DFT results

near-interface V_O, monoclinic HfO2(001) on amorphous SiO2, in monoclinic HfO2, 2.5 Å from interface 1, at a 4-Hf coordinated site
functional: HSE06
remark: one site in one model; a metastable level; this method missed its lab check
transition level above valence band of monoclinic HfO2 (+2/+1): 3.60 eV
transition level below conduction band of monoclinic HfO2 (+2/+1): 2.08 eV
transition level above valence band of amorphous SiO2 (+2/+1): 4.15 eV
transition level below conduction band of amorphous SiO2 (+2/+1): 3.32 eV
transition level above valence band of monoclinic HfO2 (+1/0): 3.46 eV
transition level below conduction band of monoclinic HfO2 (+1/0): 2.22 eV